Calculated properties

formula, symmetry, functional, result
La₃Te₂S, "C2/m, monoclinic", r2SCAN+rVV10, nearest neighbours (La–S) 2.95 Å; nearest neighbours (La–Te) 3.13 Å
RaTl2Po2, R-3m, r2SCAN+rVV10, nearest neighbours (Tl–Po) 3.33 Å; nearest neighbours (Ra–Po) 3.64 Å
Fe₂Sb₃, "R3̄c, rhombohedral", r2SCAN, nearest neighbours (Fe–Fe) 2.49 Å; nearest neighbours (Fe–Sb) 2.62 Å
W₃Mo, "Cm, monoclinic", r2SCAN, nearest neighbours (Mo–Mo) 2.74 Å; nearest neighbours (W–Mo) 2.74 Å
Zr₃Fe₈Al, "R3m, rhombohedral", r2SCAN, nearest neighbours (Fe–Fe) 2.44 Å; nearest neighbours (Zr–Fe) 2.83 Å; nearest neighbours (Fe–Al) 2.85 Å
IrAl6Ge2, P-62m, r2SCAN, nearest neighbours (Ir–Al) 2.54 Å; nearest neighbours (Al–Ge) 2.56 Å
Rh2CuAl4, P4/mmm, r2SCAN, nearest neighbours (Rh–Al) 2.52 Å; nearest neighbours (Cu–Al) 2.58 Å
MgAl₅, "Amm2, orthorhombic", r2SCAN, nearest neighbours (Al–Al) 2.78 Å; nearest neighbours (Mg–Mg) 2.86 Å
La₂YMg₉, "R3̄m, rhombohedral", r2SCAN, nearest neighbours (Mg–Mg) 3.00 Å; nearest neighbours (Y–Mg) 3.52 Å; nearest neighbours (La–Mg) 3.57 Å
CoNiSn₆, "C2/m, monoclinic", r2SCAN, nearest neighbours (Co–Sn) 2.60 Å; nearest neighbours (Ni–Sn) 2.61 Å
BiAlO₃, "C2/c, monoclinic", r2SCAN, nearest neighbours (Al–O) 1.89 Å; nearest neighbours (Bi–O) 2.27 Å
Cd2FePuO6, R-3, r2SCAN+U, nearest neighbours (Fe–O) 2.03 Å; nearest neighbours (Pu–O) 2.15 Å; nearest neighbours (Cd–O) 2.19 Å